formula  symmetry  theory  mean distance d_avg of the 6 nearest atoms from the Rh site [Å]
Tl2RhCl2Br4  C2/m  r²SCAN  2.424
Ge2RhSe2Te2  C2/m  rev-vdW-DF2  2.589